When orthorhombic CsRu2AsP (space group No. 63) is calculated with BEEF-vdW, the volume is 24.6 Å³/atom. We ran HSE06 on the (10-11) surface plane of rhombohedral Y4Pd2Ag (space group No. 166) (4.2 Å film) and found that its DOS within ~0.2 eV of EF is 0.747 states/eV per atom. We ran PET-OMat-S (machine-learned potential) on the (100) surface plane of monoclinic PtIn5 (space group No. 11) (4.2 Å film) and found that its γ_surf is 0.47 J/m^2. We ran r²SCAN on hexagonal MgY2N (space group No. 194) and found that its DOS within ~0.4 eV of EF is 0.823 states/eV per atom. We ran HSE06 on a nanosheet of monoclinic Ti2ZrMoSe8 (space group No. 12) (1 layer) and found that its computed E_gap is 0.00 eV. When the (0001) surface of Ti6Sn2O (space group P-3m1) (4.7 Å film) is calculated with SOGGA, the workfunction is 4.36 eV. When the (001) surface plane of orthorhombic Hf2N (dihafnium nitride) (space group No. 58) (4.8 Å film) is calculated with HISS+SOC, the workfunction is 3.49 eV. When monoclinic Hg2Zn3Te5 (space group No. 8) is calculated with PBEsol, the elastic Debye temperature θD is 181.2 K. When tetragonal BaAg2GeSe4 (space group No. 121) is calculated with r²SCAN, the volumetric mass density is 5.724 g/cc, the nearest-neighbor distance averaged over all atoms is 2.577 Å, the a-axis lattice constant is 7.154 Å, the lattice constant c is 8.407 Å and the mean Se NN distance is 2.363 Å. Experimentally, BaAg2GeSe4 (orthorhombic, I222) has a density of 5.687 g/cm³ (calculated from X-ray cell). We ran HSE06 on the (110) surface plane of tetragonal Y2PtAg (space group No. 123) (7.4 Å film) and found that its computed E_gap is 0.00 eV. When the (11-20) surface plane of rhombohedral Ba2AuN (space group No. 160) (6.0 Å film) is calculated with r2SCAN+D4, the conduction band minimum below the vacuum level is 1.89 eV. We ran r²SCAN on triclinic La2Cu3Pd3Al (space group No. 1) and found that its mean Cu NN distance is 2.508 Å. We ran HSE06 on a Rb dopant on a Cs site (Rb_Cs) (14-fold site) in tetragonal Cs3PtH5 (space group No. 127) (1 in 12) and found that its a-axis lattice constant is 8.224 Å, its lattice constant c is 6.230 Å, its avg. dopant–NN distance (2 neighbors) is 2.978 Å and its ΔV_atom/V_atom is -0.666 %. When Mn3Fe4 (space group Fmm2) is calculated with MVS (remark: doubtful: the cells may be in different spin or electronic states, so their differences needn't come from the stated change), the DOS within ~0.4 eV of EF is 1.080 states/eV per atom, the spin polarization P close to the Fermi level is 13.29 % and the largest local magnetic moment (spin contribution) is 3.048 Bohr magnetons. We ran PBEsol on a (100) thin film of Ba2In3Bi2 (about 12 Å thick (on the ordered crystal's own axes), with Sb for the outermost Bi) and found that its workfunction is 3.37 eV. When the (110) surface plane of C1b NiMnSb (10.3 Å film) is calculated with LDA, the magnetic moment per atom is 1.33 μB per atom.